Computed values

r²SCAN predicts that Al on Si's site next to a vacancy of N in beta-Si3N4 in P63/m (on the N site with 3 Si neighbours at a mean 1.73 Å, net spin 0 μB at charge +2 and 1 μB at charge +1) (remark: a lower electronic state was found; one charge is never the lowest (negative U); the carrier changes its orbital on the way; such barriers missed their lab check, and real ones can be far lower) has a Marcus activation energy for electron capture by the defect in charge state +2 of 0.78 eV, a classical hole trapping barrier from configuration-coordinate potential energy curves, defect charge +1 before capture of 0.21 eV and a Marcus barrier height for hole trapping at the defect with charge +1 of 0.20 eV.

DD-r2SCAN predicts that Na replacing Al in alpha-aluminum oxide (spin-polarized, total moment 2 μB at charge state 0 and 1 μB at charge state -1) (remark: such barriers missed their lab check, and real ones can be far lower) has a Marcus barrier height for hole trapping at the defect with charge -1 of 0.05 eV.

HSE predicts that P replacing O in beta-gallium(III) oxide in #12 (O site, CN = 3 (Ga), d<sub>avg</sub> = 1.91 Å, M = 0 μB (q = +3), 1 μB (q = +2), metastable at q = +3) (remark: it has rearranged away from the named sites; one charge is never the lowest (negative U); the host also self-traps holes; from an extrapolated curve; such barriers missed their lab check, and real ones can be far lower) has a Marcus barrier height for hole trapping at the defect with charge +2 of 0.05 eV.

HISS gives a pair made of Zn replacing Al and an Al vacancy in w-aluminum nitride (total magnetic moment 2 μB for q = -2 and 1 μB for q = -3, metastable configuration at q = -3) (remark: the pair isn't bound at some charges; such barriers missed their lab check, and real ones can be far lower) a Marcus activation energy for electron capture by the defect in charge state -2 of 1.46 eV and a Marcus barrier height for hole trapping at the defect with charge -3 of 1.91 eV.